{"compound": "ferroelectric Pca2_1 ZrO2(001) film sandwiched between Mo(110) electrodes under short-circuit conditions", "system": "8 cation planes thick, bcc Mo strained to fit the film, abrupt single-domain model, polarization counted from cubic fluorite, with 1/2 N added for each outermost cation at its top interface, polarized away from the top interface", "method": "RPBE on r2SCAN+rVV10 geometries", "remark": "not checked against measurements", "change in the top electron barrier on going from the stoichiometric to the off-stoichiometric interface [eV]": 0.09}
{"compound": "wurtzite AlN(0001) thin-film capacitor with its top and bottom Pt(111) electrodes shorted together", "system": "8 cation planes thick, fcc Pt strained to fit the film, abrupt single-domain model, with 1/3 N removed and 1/3 O added for each outermost cation at its top interface, polarized toward the top interface", "method": "r2SCAN+rVV10", "remark": "not checked against measurements; an electrode reconstructed; an electrode reconstructed in the reference capacitor", "change in the top electron barrier on going from the stoichiometric to the off-stoichiometric interface [eV]": -0.80}
{"compound": "short-circuited TiN(111)/HfO2(001)/TiN(111) capacitor with a polar Pca2_1 film and Ti-terminated electrodes", "system": "8 cation planes thick, rock-salt TiN strained to fit the film, abrupt single-domain model, polarization counted from cubic fluorite, with 1/2 O removed for each outermost cation at its top interface, polarized away from the top interface", "method": "TASK on r2SCAN+rVV10 geometries", "remark": "not checked against measurements", "change in the top electron barrier on going from the stoichiometric to the off-stoichiometric interface [eV]": 0.14}
{"compound": "ferroelectric Pca2_1 HfO2(001) film sandwiched between Mo(110) electrodes under short-circuit conditions", "system": "8 cation planes thick, bcc Mo strained to fit the film, abrupt single-domain model, polarization counted from cubic fluorite, with 1/2 O added and 1/2 H added for each outermost cation at its top interface, polarized toward the top interface", "method": "r2SCAN+rVV10", "remark": "not checked against measurements", "change in the top electron barrier on going from the stoichiometric to the off-stoichiometric interface [eV]": -0.65}
{"compound": "short-circuited TiN(111)/Hf0.5Zr0.5O2(001)/TiN(111) capacitor with a polar Pca2_1 film and Ti-terminated electrodes", "system": "8 cation planes thick, ordered alloy, rock-salt TiN strained to fit the film, abrupt single-domain model, polarization counted from cubic fluorite, with Hf in place of all the outermost cations at its top interface, polarized toward the top interface", "method": "TASK on r2SCAN+rVV10 geometries", "remark": "not checked against measurements; the reference film became distorted at an interface", "change in the top electron barrier on going from the stoichiometric to the off-stoichiometric interface [eV]": 0.69}
{"compound": "short-circuited Pt/o-Hf0.5Zr0.5O2/Pt heterostructure (polar Pca2_1 phase, all layers (111)-oriented)", "system": "6 cation planes thick, ordered alloy, fcc Pt strained to fit the film, abrupt single-domain model, polarization counted from cubic fluorite, with Nb in place of all the outermost cations and 1/2 O added for each outermost cation at its top interface, polarized toward the top interface", "method": "RPBE on r2SCAN+rVV10 geometries", "remark": "not checked against measurements; an electrode reconstructed; rough, as the potential in the film isn't linear; the film became distorted at an interface; an electrode reconstructed in the reference capacitor", "change in the top electron barrier on going from the stoichiometric to the off-stoichiometric interface [eV]": -0.41}
{"compound": "a shorted capacitor of polar (Pca21) Hf0.5Zr0.5O2 (001) between Mo(110) electrodes", "system": "8 cation planes thick, ordered alloy, bcc Mo strained to fit the film, abrupt single-domain model, polarization counted from cubic fluorite, with Nb in place of all the outermost cations and 1/2 O added for each outermost cation at its top interface, polarized toward the top interface", "method": "LDA on r2SCAN+rVV10 geometries", "remark": "not checked against measurements", "change in the top electron barrier on going from the stoichiometric to the off-stoichiometric interface [eV]": 0.26}
{"compound": "ferroelectric Pca2_1 Hf0.5Zr0.5O2(111) film sandwiched between Ru(0001) electrodes under short-circuit conditions", "system": "6 cation planes thick, ordered alloy, hcp Ru strained to fit the film, abrupt single-domain model, polarization counted from cubic fluorite, with Mo in place of all the outermost cations and 1 O added for each outermost cation at its top interface, polarized away from the top interface", "method": "LDA on r2SCAN+rVV10 geometries", "remark": "not checked against measurements", "change in the top electron barrier on going from the stoichiometric to the off-stoichiometric interface [eV]": 0.62}
{"compound": "short-circuited RuO2(100)/Hf0.5Zr0.5O2(001)/RuO2(100) capacitor with a polar Pca2_1 film and O-terminated electrodes", "system": "8 cation planes thick, ordered alloy, rutile RuO2 strained to fit the film, abrupt single-domain model, polarization counted from cubic fluorite, with 1/2 O removed and 1/2 F added for each outermost cation at its top interface, polarized toward the top interface", "method": "RPBE on r2SCAN+rVV10 geometries", "remark": "not checked against measurements; an electrode reconstructed; sensitive to spin in the reference capacitor; the reference film became distorted at an interface", "change in the top electron barrier on going from the stoichiometric to the off-stoichiometric interface [eV]": 0.07}
{"compound": "ferroelectric Pca2_1 ZrO2(111) film sandwiched between Ru(0001) electrodes under short-circuit conditions", "system": "6 cation planes thick, hcp Ru strained to fit the film, abrupt single-domain model, polarization counted from cubic fluorite, with 1 O removed for each outermost cation at its top interface, polarized away from the top interface", "method": "TASK on r2SCAN+rVV10 geometries", "remark": "not checked against measurements", "change in the top electron barrier on going from the stoichiometric to the off-stoichiometric interface [eV]": -0.27}
{"compound": "a shorted capacitor of polar (Pca21) Hf0.5Zr0.5O2 (001) between W(110) electrodes", "system": "8 cation planes thick, ordered alloy, bcc W strained to fit the film, abrupt single-domain model, polarization counted from cubic fluorite, with 1 O added for each outermost cation at its top interface, polarized toward the top interface", "method": "TASK on r2SCAN+rVV10 geometries", "remark": "not checked against measurements", "change in the top electron barrier on going from the stoichiometric to the off-stoichiometric interface [eV]": -0.65}
{"compound": "metal-ferroelectric-metal stack of (001)-oriented P4mm BaTiO3 and Pt(001) electrodes at zero bias", "system": "17 cation layers with BaO termination, fcc Pt coherently strained to the film in-plane, ideal abrupt interfaces, single domain, full Sr substitution of the outermost cation plane at the top interface, polarization directed away from the bottom interface", "method": "PBEsol on r2SCAN+rVV10 geometries", "remark": "not checked against measurements", "change in the top electron barrier on going from the stoichiometric to the off-stoichiometric interface [eV]": -0.45}
{"compound": "ferroelectric Pca2_1 ZrO2(001) film sandwiched between W(110) electrodes under short-circuit conditions", "system": "8 cation planes thick, bcc W strained to fit the film, abrupt single-domain model, polarization counted from cubic fluorite, with 1 O added for each outermost cation at its top interface, polarized toward the top interface", "method": "TASK on r2SCAN+rVV10 geometries", "remark": "not checked against measurements", "change in the top electron barrier on going from the stoichiometric to the off-stoichiometric interface [eV]": -0.66}
{"compound": "short-circuited TiN(111)/ZrO2(001)/TiN(111) capacitor with a polar Pca2_1 film and Ti-terminated electrodes", "system": "8 cation planes thick, rock-salt TiN strained to fit the film, abrupt single-domain model, polarization counted from cubic fluorite, with 1/2 O added for each outermost cation at its top interface, polarized away from the top interface", "method": "RPBE on r2SCAN+rVV10 geometries", "remark": "not checked against measurements; a band edge is near the Fermi level in r2SCAN+rVV10, so carriers may spill into the film; electrons in the film probably pin an interface's barrier; a band edge is near the Fermi level in r2SCAN+rVV10, so carriers may spill into the film in the reference capacitor; electrons in the film probably pin an interface's barrier in the reference capacitor", "change in the top electron barrier on going from the stoichiometric to the off-stoichiometric interface [eV]": -0.24}
{"compound": "wurtzite Al0.67Sc0.33N(0001) thin-film capacitor with its top and bottom Pt(111) electrodes shorted together", "system": "8 cation planes thick, ordered alloy with zigzag chains of the rarer cation, fcc Pt strained to fit the film, single domain, with 1/3 O added for each outermost cation at its top interface, polarized away from the top interface", "method": "TASK on r2SCAN+rVV10 geometries", "remark": "not checked against measurements; an interface reacted", "change in the top electron barrier on going from the stoichiometric to the off-stoichiometric interface [eV]": -0.43}